| crystal | symmetry | method | modulus of rigidity [GPa] | Young's modulus of elasticity [GPa] |
|---|---|---|---|---|
| VAlB | Cmcm | r2SCAN | 147 | 347 |
| HfZr₅C₄ | C2/m | r2SCAN | 105 | 259 |
| TaMnPt₂ | I4/mmm | r2SCAN | 110 | 284 |
| Mn₆Co₅Ge | P3m1 | r2SCAN | 103 | 255 |
| Zr₂CTe | P6₃/mmc | r2SCAN | 96 | 236 |
| PrTh₃As₄ | Cmmm | r2SCAN+rVV10 | 54 | 137 |
| Zn₄Te₃Se | P4̄3m | r2SCAN+rVV10 | 26 | 68 |
| YSc₂O₄ | Cmcm | r2SCAN | 102 | 257 |
| ZrRh₃Ge₂ | P6₃/mmc | r2SCAN | 76 | 203 |
| BaPtBi | Pnma | r2SCAN+rVV10 | 26 | 69 |
| Sr₄Mg₃CdCo₄(PO₄)₈ | P1 | r2SCAN+U | 46 | 118 |
| AgTaWO₆ | R3 | r2SCAN | 27 | 75 |